Calculated properties

B3LYP-D4/C-PCM run on TS for Ti-O bond rupture in Ti(OH)3-OTi(OH)3 (cluster model of TiO2) by aqueous OH⁻, 4 further explicit waters, etchant at 1 mol/L, hydrolysis; at this point: Ti-O breaks finished: Ti–O distance to the leaving group = 3.119 Å, imaginary frequency magnitude = 41 cm^-1
B3LYP-D4/C-PCM run on intermediate formed during Ti–O scission of Ti(OH)3-OTi(OH)3 (TiO2 model cluster) by H2PO4⁻ in water, 3 further explicit waters, etchant at 1 mol/L, a path on which the metal first binds the new group; at this point: with the bond whole and a new group other than water on the metal finished: Ti–O distance to the leaving group = 1.852 Å